1. monoclinic O₂Zr, substitutional sulfur impurity at the oxygen site, charge -1, spin 1/2, on the O site with 3 Zr at a mean 2.09 Å, about C1 symmetry, nucleus: Zr with 7 O at 2.06 to 2.30 Å, 5.63 Å from the atom with the most spin: r²SCAN on HSE06 geometries (remark: hardly checked against measurements for such a metal; much of the isotropic part may be the PAW potential's error; the isotropic part is numerically unsure by about 3 MHz; the orbital term is left out, and may be large; the isotropic part lacks core polarization; in a test radical the isotropic part was over 25% off the all-electron value) isotropic ⁹¹Zr HFCC -4.44 MHz